Formula & Case & Method & Remark & Activation barrier from the adsorbed reactant [eV] \\
\hline
surface reaction CH3C(CH3)NCCH3_ads → CH3C(CH3)N_ads + CH3C_ads on NiAl(100), Al termination & - & RPBE//rev-vdW-DF2 & a structure isn't fully relaxed & 0.62 \\
the reaction CH3CH2C* → CH3CHC* + H* on Ir(100) & - & optB88-vdW//rev-vdW-DF2 & the same calculation in rev-vdW-DF2 missed its lab check & 0.75 \\
reaction Mo(CH2CHCH2)Cp(CO)2* → Mo(CH2CHCH2)Cp(CO)* + CO* on Mo(110) precovered with 11.4 O per nm² & 1.75 nm² cell & RPBE//rev-vdW-DF2 & the layer rearranges into a higher form than its reference, and a lower one may exist; the layer has a lower arrangement that the search missed; only an estimate, as no saddle converged; the reactant is unbound in this method, so this means little & 1.51 \\
the reaction RuO(EtCp)* → Ru(EtCp)* + O* on Ru(10-15) precovered with 11.8 O per nm² & 1.35 nm² cell & optB88-vdW//rev-vdW-DF2 & the same calculation in rev-vdW-DF2 missed its lab check on clean surfaces' barriers; the layer rearranges into a higher form than its reference, and a lower one may exist; the search may have missed a lower arrangement of the layer & 0.96 \\